DFT results

- BaMoWO₆ (space group P3̄1m, No. 162): DFT (r2SCAN) calculated band gap 0.00 eV